According to r2SCAN molecular dynamics, one impact of a neutral 25 eV Xe atom on (100) surface of silicon, initially bare with p(2×2) buckled dimers, after addition of 10.2 chlorine atoms per square nanometer (incident along the surface normal, aim point 0.1 Å from the topmost Si, trajectory 1.85 Å from Cl (1.0 Å above the top) and 0.10 Å from a top Si, T = 0 K, depth measured down from the topmost host atom (negative above)) (remark: one trajectory, not a mean) has an increase in potential energy at t = 1.3 fs of -0.02 eV, an increase in potential energy at t = 11.6 fs of 0.06 eV, an increase in potential energy at t = 22.3 fs of 0.75 eV, an increase in potential energy at t = 33.5 fs of 3.53 eV, an increase in potential energy at t = 46 fs of 8.41 eV and an increase in potential energy at t = 51.9 fs of 9.96 eV.
According to r2SCAN molecular dynamics, the recoil ejection of Cl from the surface of initially adsorbate-free Cu(111) slab with Cl added at an areal density of 9.1 nm⁻² (outward normal impulse on an outermost chlorine atom bound to the surface via 3 copper neighbors, recoil energy 3.021 eV, one trajectory in a 0.66 nm² simulation cell at 0 K) has an increase in potential energy at t = 14.62 fs of 0.67 eV, an increase in potential energy at t = 28.21 fs of 1.30 eV, an increase in potential energy at t = 48.31 fs of 1.82 eV, an increase in potential energy at t = 73.52 fs of 2.12 eV and an increase in potential energy at t = 100.31 fs of 2.29 eV.
According to r2SCAN molecular dynamics, one impact of a neutral 50 eV Xe atom on fluorinated m-HfO$_{2}$($\bar{1}$11) slab with F coverage of 18.3 nm⁻² (incident along the surface normal, aim point 0.1 Å from the topmost Hf, trajectory 0.54 Å from F (1.8 Å above the top) and 0.10 Å from a top Hf, T = 0 K, depth measured down from the topmost host atom (negative above)) (remark: one trajectory, not a mean) has an increase in potential energy at t = 346.9 fs of 16.07 eV and an increase in potential energy at t = 512.1 fs of 13.27 eV.
According to r2SCAN molecular dynamics, the recoil ejection of Br from the surface of clean Ge(100)-p(2×2) buckled-dimer surface after addition of 3.1 HBr per nm² (PKA: outermost Br with 1 Br–Ge bond to the surface, E$_{PKA}$ = 3.901 eV, direction: outward normal, cell: 1.28 nm², temperature: 0 K, one trajectory) has an increase in potential energy at t = 18.39 fs of 0.72 eV, an increase in potential energy at t = 38.19 fs of 1.56 eV, an increase in potential energy at t = 62.39 fs of 2.28 eV, an increase in potential energy at t = 93.19 fs of 2.85 eV and an increase in potential energy at t = 132.79 fs of 3.14 eV.
According to r2SCAN molecular dynamics, the recoil ejection of Mo from the surface of initially adsorbate-free Mo(110) slab with H added at an areal density of 1.2 nm⁻² (single MD trajectory, 7.981 eV outward normal recoil of Mo (10 Mo-Mo, 1 Mo-H surface bonds, depth 1.11 Å below the top atom), cell area 0.84 nm², 0 K) has an increase in potential energy at t = 137.19 fs of 6.84 eV, an increase in potential energy at t = 174.59 fs of 6.99 eV and an increase in potential energy at t = 220.79 fs of 7.24 eV.
According to r2SCAN molecular dynamics, the recoil ejection of GaCl from the surface of GaN(0001) with 75% of a monolayer of Cl, counted per top Ga atom (E$_{kick}$ = 8.724 eV away from the surface along its normal, on GaCl as a whole incl. bridging ligands, single run, 3 Ga-N, 1 Ga-Cl and 1 Cl-Ga anchoring bonds, Ga 2.12 Å below the topmost atom, 1.05 nm² cell, 0 K) (remark: may be off, as the trajectory didn't conserve energy well) has an increase in potential energy at t = 14.48 fs of 1.43 eV, an increase in potential energy at t = 30.21 fs of 3.56 eV, an increase in potential energy at t = 49.86 fs of 4.61 eV, an increase in potential energy at t = 75.12 fs of 6.20 eV, an increase in potential energy at t = 106 fs of 6.47 eV and an increase in potential energy at t = 148.1 fs of 6.54 eV.
According to r2SCAN molecular dynamics, one impact of a neutral 5 eV H atom on amorphous Si$_{3}$N$_{4}$ bearing fluorine and NH in a rearranged geometry (polar angle 0°, aim 0.1 Å from highest Si, trajectory clearing F at 0.6 Å above the top by 0.69 Å and Si at 0.8 Å below the top by 0.10 Å, T$_{slab}$ = 0 K, depth origin at the host's highest atom, positive downward) (remark: the total energy wasn't well conserved; one trajectory, not a mean; a learned potential made the glass) has an increase in potential energy at t = 0.3 fs of -0.01 eV, an increase in potential energy at t = 2.3 fs of 0.03 eV, an increase in potential energy at t = 4.4 fs of 0.35 eV, an increase in potential energy at t = 6.6 fs of 1.69 eV, an increase in potential energy at t = 9.5 fs of 2.70 eV and an increase in potential energy at t = 12.3 fs of 1.15 eV.
According to r2SCAN molecular dynamics, one impact of a neutral 35 eV Ar atom on clean TiN(100) surface (perpendicular impact aimed 1.08 Å off the topmost N and 1.12 Å off Ti 0.2 Å under the top, slab held at 0 K, depths counted downward from the highest host atom, negative above it) (remark: one trajectory, not a mean) has an increase in potential energy at t = 220.6 fs of 12.68 eV and an increase in potential energy at t = 428.4 fs of 7.53 eV.